Simulation summary

bare Ru(0001), reaction Ru(dmpd)2 → C14H21Ru* + H* (by C-H scission; Ru(dmpd)2 = bis(2,4-dimethylpentadienyl)ruthenium) at a full inhibitor layer of acetic acid (bound by AcOH → C2H3O2* + ½ H2; 7.6 per nm²), 1.57 nm² cell, gas at 10 Pa by transition-state theory on r2SCAN+rVV10 (remark: not checked against measurements; from a constrained structure, not a true saddle; the inhibitors move aside, over an unknown barrier; with estimated vibrations) -> Arrhenius activation energy of the reaction from the adsorbed state (250 °C) 4.19 eV, log10 of the prefactor of the reaction from the adsorbed state in s⁻¹ (250 °C) 12.3, log10 of the rate constant of the reaction from the adsorbed state in s⁻¹ (250 °C) -28.0, log10 of the reaction probability per collision (250 °C) -42.9
a-SiO₂ with a surface OH coverage of 4.1 per nm², reaction [C2F3O2]* + Hf(NMe2)4 → NMe2* + [C2F3O2]Hf(NMe2)3 (Hf(NMe2)4 = tetrakis(dimethylamido)hafnium) at a full inhibitor layer of CF3COOH (bound by CF3COOH + OH* → C2O2F3* + H2O; 3.4 per nm²), 1.45 nm² periodic slab, gas held at 10 Pa by transition-state theory on optB88-vdW//r2SCAN+rVV10 (remark: not checked against measurements; a higher saddle may lie on the way; from a constrained structure, not a true saddle; one patch of a glass that a learned potential made; the slab has a lower form; with estimated vibrations) -> Arrhenius activation energy of the reaction from the adsorbed state (250 °C) 0.05 eV, log10 of the rate constant of the reaction from the adsorbed state in s⁻¹ (250 °C) 12.6, log10 of the reaction probability per collision (250 °C) -2.9
clean (111) surface of copper, reaction Hf(NMe2)4 → C8H23HfN4* + H* (by C-H scission; Hf(NMe2)4 = tetrakis(dimethylamido)hafnium) at a full inhibitor layer of (dimethylamino)dimethyl(octyl)silane (bound by SiMe2(nOct)(NMe2) → SiC12H28N* + ½ H2; 1.3 per nm²), less one molecule per cell,, 1.48 nm² periodic slab, gas held at 10 Pa by transition-state theory on r2SCAN+rVV10 (remark: not checked against measurements; with estimated vibrations) -> Arrhenius activation energy of the reaction from the adsorbed state (250 °C) 0.96 eV, log10 of the prefactor of the reaction from the adsorbed state in s⁻¹ (250 °C) 13.1, log10 of the rate constant of the reaction from the adsorbed state in s⁻¹ (250 °C) 3.8, log10 of the reverse rate constant in s⁻¹ (250 °C) 6.2, log10 of the reaction probability per collision (250 °C) -4.3
clean (110) surface of tungsten, reaction Hf(NMe2)4 → C8H23HfN4* + H* (by C-H scission; Hf(NMe2)4 = tetrakis(dimethylamido)hafnium) at a full inhibitor layer of 1-hexyne (bound by BuCCH → C6H9* + ½ H2; 5.4 per nm²), 1.48 nm² periodic slab, gas held at 10 Pa by transition-state theory on r2SCAN+rVV10 (remark: not checked against measurements; from a constrained structure, not a true saddle; with estimated vibrations) -> Arrhenius activation energy of the reaction from the adsorbed state (250 °C) 4.49 eV, log10 of the prefactor of the reaction from the adsorbed state in s⁻¹ (250 °C) 8.5, log10 of the rate constant of the reaction from the adsorbed state in s⁻¹ (250 °C) -34.7, log10 of the reaction probability per collision (250 °C) -48.5
a-HfO₂ with a surface OH coverage of 6.7 per nm², reaction OH* + MeSH → SMe* + H2O (MeSH = methanethiol), 1.19 nm² periodic slab, gas held at 10 Pa by transition-state theory on rev-vdW-DF2//r2SCAN+rVV10 (remark: this method missed its lab check on sticking probabilities; an unconfirmed saddle; one patch of a glass that a learned potential made; the saddle may be that of another motion; with estimated vibrations) -> Arrhenius activation energy of the reaction from the adsorbed state (250 °C) 0.42 eV, log10 of the rate constant of the reaction from the adsorbed state in s⁻¹ (250 °C) 9.4, log10 of the reaction probability per collision (250 °C) -2.7
a-Al₂O₃ with a surface OH coverage of 7.2 per nm², reaction O-H* + MoO2Cl2 → O-MoO2Cl* + HCl at a full inhibitor layer of acetylacetone (enol) (bound by Hacac + OH* → C5H7O2* + H2O; 3.6 per nm²), less one molecule per cell,, 1.11 nm² periodic slab, gas held at 10 Pa by transition-state theory on rev-vdW-DF2//r2SCAN+rVV10 (remark: not checked against measurements; from a constrained structure, not a true saddle; one patch of a glass that a learned potential made; the slab has a lower form; the top may be a constrained point on the way into the layer; with estimated vibrations) -> Arrhenius activation energy of the reaction from the adsorbed state (400 °C) 0.36 eV, log10 of the rate constant of the reaction from the adsorbed state in s⁻¹ (400 °C) 9.7, log10 of the reverse rate constant in s⁻¹ (400 °C) 6.9, log10 of the reaction probability per collision (400 °C) -5.6
TiN(111) surface with 1 ML of NH at the lattice positions of the next N layer, reaction N-H* + SiMe3(NMe2) → N-SiMe3* + HNMe2 (SiMe3(NMe2) = (dimethylamino)trimethylsilane), 0.93 nm² periodic slab, gas held at 10 Pa by transition-state theory on optB88-vdW//r2SCAN+rVV10 (remark: r2SCAN+rVV10 missed its lab check on sticking probabilities) -> Arrhenius activation energy of the reaction from the adsorbed state (250 °C) 2.61 eV, log10 of the rate constant of the reaction from the adsorbed state in s⁻¹ (250 °C) -15.9, log10 of the reverse rate constant in s⁻¹ (250 °C) -15.8, log10 of the reaction probability per collision (250 °C) -27.0
a-Ta₂O₅ with a surface OH coverage of 4.7 per nm², reaction O-H* + MoO2Cl2 → O-MoO2Cl* + HCl at a full inhibitor layer of acetic acid (bound by AcOH + OH* → C2H3O2* + H2O; 3.9 per nm²), less one molecule per cell,, 1.27 nm² periodic slab, gas held at 10 Pa by transition-state theory on r2SCAN+rVV10 (remark: not checked against measurements; from a constrained structure, not a true saddle; one patch of a glass that a learned potential made; the slab has a lower form; with estimated vibrations) -> Arrhenius activation energy of the reaction from the adsorbed state (400 °C) 1.29 eV, log10 of the prefactor of the reaction from the adsorbed state in s⁻¹ (400 °C) 13.2, log10 of the rate constant of the reaction from the adsorbed state in s⁻¹ (400 °C) 3.5, log10 of the reaction probability per collision (400 °C) -1.8
non-crystalline Si₃N₄ with 4.3 surface NH₂ and 4.3 surface NH per square nanometer, reaction [C2F3O2]* + Mo(CO)6 → [C2F3O2]Mo(CO)5* + CO at a full inhibitor layer of CF3COOH (bound by CF3COOH + NH2* → C2O2F3* + NH3; 3.4 per nm²), 1.16 nm² periodic slab, gas held at 10 Pa by transition-state theory on HSE06-D3(BJ)//r2SCAN+rVV10 (remark: not checked against measurements; its edge-sharing tetrahedra may be unusually reactive; one patch of a glass that a learned potential made; the slab has a lower form; with estimated vibrations) -> Arrhenius activation energy of the reaction from the adsorbed state (250 °C) 1.40 eV, log10 of the rate constant of the reaction from the adsorbed state in s⁻¹ (250 °C) -0.8, log10 of the reverse rate constant in s⁻¹ (250 °C) 10.2, log10 of the reaction probability per collision (250 °C) -13.7
bare Mo(110), reaction [C6H5N]H* + Mo(NMe2)4 → [C6H5N]Mo(NMe2)3* + HNMe2 (Mo(NMe2)4 = tetrakis(dimethylamido)molybdenum) at a full inhibitor layer of aniline (bound by aniline → C6H6N* + ½ H2; 2.6 per nm²), less one molecule per cell,, 1.54 nm² cell, gas at 10 Pa by transition-state theory on optB88-vdW//r2SCAN+rVV10 (remark: not checked against measurements; an unconfirmed saddle; its electronic state is in doubt; with estimated vibrations) -> Arrhenius activation energy of the reaction from the adsorbed state (250 °C) 0.21 eV, log10 of the rate constant of the reaction from the adsorbed state in s⁻¹ (250 °C) 7.4
wurtzite CoO(0001) with 5.7 bridging OH per nm² (a model of native cobalt oxide), reaction MoCl5 → MoCl4* + Cl*, 1.40 nm² periodic slab, gas held at 10 Pa by transition-state theory on rev-vdW-DF2//r2SCAN+rVV10 (remark: this method missed its lab check on sticking probabilities; a higher saddle may lie on the way; a lower path may exist; includes a rearrangement of the surface; other bonds change too; this method nearly closes the oxide's gap) -> Arrhenius activation energy of the reaction from the adsorbed state (250 °C) 0.34 eV, log10 of the rate constant of the reaction from the adsorbed state in s⁻¹ (250 °C) 9.5, log10 of the forward rate per site in s⁻¹, ignoring the reverse reaction (250 °C) 4.1
Co(0001) at full monolayer H* coverage on fcc sites, reaction H2 → H* + H*, 0.84 nm² periodic slab, gas held at 10 Pa by transition-state theory on rev-vdW-DF2//r2SCAN+rVV10 (remark: r2SCAN+rVV10 missed its lab check on barriers) -> Arrhenius activation energy of the reaction from the adsorbed state (250 °C) 1.34 eV, log10 of the rate constant of the reaction from the adsorbed state in s⁻¹ (250 °C) -3.9, log10 of the reverse rate constant in s⁻¹ (250 °C) 12.6, log10 of the reaction probability per collision (250 °C) -15.7
AlN(0001), with NH2 on three in four of the top Al atoms and NH3 on the rest, reaction N-H* + Mo(NtBu)2(NMe2)2 → N-Mo(NtBu)2(NMe2)* + HNMe2 (Mo(NtBu)2(NMe2)2 = bis(tert-butylimido)bis(dimethylamido)molybdenum), 1.00 nm² cell, gas at 10 Pa by transition-state theory on r2SCAN+rVV10 (remark: this method missed its lab check on sticking probabilities; a lower path may exist; crowded by its periodic images; the polar slab has an unscreened field) -> Arrhenius activation energy of the reaction from the adsorbed state (250 °C) 1.15 eV, log10 of the prefactor of the reaction from the adsorbed state in s⁻¹ (250 °C) 8.9, log10 of the rate constant of the reaction from the adsorbed state in s⁻¹ (250 °C) -2.2
amorphous Si₂N₂O with surface coverages of 1.7 nm⁻² for NH₂, 3.4 nm⁻² for OH and 3.4 nm⁻² for NH, reaction O-H* + Ru(tmm)(CO)3 → O-Ru(CO)3(tmm·H)* (Ru(tmm)(CO)3 = tricarbonyl(trimethylenemethane)ruthenium), 1.18 nm² periodic slab, gas held at 10 Pa by transition-state theory on ωB97M-V//r2SCAN+rVV10 (remark: r2SCAN+rVV10 missed its lab check on sticking probabilities; its edge-sharing tetrahedra may be unusually reactive; one patch of a glass that a learned potential made; the slab has a lower form) -> Arrhenius activation energy of the reaction from the adsorbed state (250 °C) 1.21 eV, log10 of the rate constant of the reaction from the adsorbed state in s⁻¹ (250 °C) 0.9, log10 of the reverse rate constant in s⁻¹ (250 °C) 3.2, log10 of the forward rate per site in s⁻¹, ignoring the reverse reaction (250 °C) -5.8